Computed values

[r2SCAN+rVV10] α-cristobalite SiO2(101) with 4.9 F per nm², etch step (*O)2SiF2 + HF(g) + HF(g) → (*O)SiF3 + *OH + HF(g) (HF breaking the Si-O back bond, with a second HF as the proton's relay; once the site has reacted with 1 HF), 1.63 nm² cell (remark: charges from the smooth valence density): Bader charge of the reacting Si atom at the transition state = 3.29 e, Bader charge of the reacting O atom at the transition state = -1.55 e